r²SCAN run on Ir2Cu3Al5 (space group C2/m), neutral missing aluminum atom (next to 5 Al, 4 Cu and 2 Ir), 30-atom cell, chemical potentials of the pure elements finished: defect formation energy = 2.63 eV
r2SCAN+SOC run on Y2RuPt3Ga4 (space group P-4m2), neutral Ru-on-Pt antisite (5-fold site), 40-atom cell finished: density of states within about 0.4 eV of the Fermi energy = 0.474 states/eV per atom
PBEsol run on Th3P4-type Pa3As4, tin-on-arsenic substitution, substituted fraction x = 1/16 finished: energy of substitution = 1.80 eV
HSE06 run on Cd3Zn2Se2Te3 (space group R3m) finished: ΔHf = -0.67 eV atom⁻¹
rVV10 run on AgGa4Al3 (space group P-1), neutral missing aluminum atom (12-fold site), 32-atom host supercell finished: density of states within about 0.4 eV of the Fermi energy = 0.395 states/eV per atom
MS0 run on ScHfRhZn (space group P4mm), In substituting for Zn, 1 in 8 (remark: doubtful: it includes the strain energy of another functional's geometry) finished: energy of substitution = -0.02 eV
PBEsol run on tetragonal PdO, neutral missing palladium atom, O-rich limit, 32-atom supercell finished: defect formation energy = -0.12 eV
PBEsol run on ScNi5Al4 (space group P4/mmm) finished: calculated bandgap = 0.00 eV